Calculations on a C atom (in C7H6O; bonded to 3 C) of reacted benzaldehyde (turned into C8H9O (with CH3 from the slab, on Si)) on amorphous SiO2 with surface densities of 2.1 OSi(CH3)3 and 2.1 OH per nm² (coverage 0.69 per nm²) with PBEsol ΔSCF on r2SCAN+rVV10 geometries (remark: its lab check passed, but had no case like this; one small patch, and a learned potential made the glass; the surface is metastable, as it has a lower form; other products may be lower) yield a C 1s BE (vs. E_vac of the adsorbate-free surface, one-point calibration to experiment) of 289.47 eV.
Calculations on a C atom (in C4H12N2Sb; bonded to 3 H and N; 1.1 Å above the adsorbate-free surface's top heavy atom; one of 3 alike) of the adsorbed product of the step O-H* + Sb(NMe2)3 → O-Sb(NMe2)2* + HNMe2 on hydroxylated monoclinic HfO2(-111) surface (2.3 terminal OH/nm², 2.3 bridging OH/nm²) (coverage 0.76 per nm²) with PBEsol ΔSCF on r2SCAN+rVV10 geometries (remark: its lab check passed, but had no case like this; the product may have lower forms; less sure, as electrons probably drifted into a level that the hole pulls down) yield a C 1s BE (vs. E_vac of the adsorbate-free surface, one-point calibration to experiment) of 290.72 eV.
With HSE06 ΔSCF on r2SCAN+rVV10 geometries, we obtain for a C atom (in C4FeO4; bonded to O and Fe; one of 4 alike) of the adsorbed product of the step Fe(CO)5 → Fe(CO)4* + CO on β-Si3N4(0001) termination carrying 6.0 NH2 + 6.0 NH per nm² (coverage 0.67 per nm²) (remark: its lab check passed, but had no case like this; the product may have lower forms; less sure, as electrons probably drifted into a level that the hole pulls down) a C 1s BE (vs. E_vac of the adsorbate-free surface, one-point calibration to experiment) of 291.19 eV.
With r2SCAN ΔSCF on r2SCAN+rVV10 geometries, we obtain for a C atom (in a molecule with no bond to the surface; bonded to 4 C) of intact adsorbed dicobalt hexacarbonyl tert-butylacetylene on hydroxylated α-Al2O3(0001) slab carrying 15.3 bridging OH groups per square nanometer of surface (coverage 0.73 per nm²) (remark: its lab check passed, but had no case like this) a C 1s BE (vs. E_vac of the adsorbate-free surface, one-point calibration to experiment) of 290.32 eV.